DFT results

## rhombohedral BiSb6As [R3m, rhombohedral]
PBEsol results
remark: doubtful
mixing enthalpy with respect to R-3m BiSb3 and R-3m Sb3As: 9.795 meV per atom